Calculated properties

Q: What does DD-r²SCAN give for a Ba-on-Hf substitution adjacent to Cu at an interstitial site (Ba_Hf–Cuᵢ) in monoclinic hafnium(IV) oxide (ground-state configuration in each charge state) (remark: the supercell may bias an open shell's anisotropy; not checked against measurements)?
A: The slope of the defect formation energy versus biaxial strain in the (001) plane (tensile positive) for charge state 0 is -508 meV/% and the strain coefficient of the formation energy for uniaxial stress along [100], tension positive, charge state q = 0 is -252 meV/%.